Calculated properties

[DFT (PBEsol)] TiGeO₄ (Pnc2): Γ-point frequency of the computational cell's topmost phonon branch = 794.6 1/cm, energy relative to the composition-weighted average of GeO₂ and TiO₂ in their Pbcn forms = 8.986 meV atom⁻¹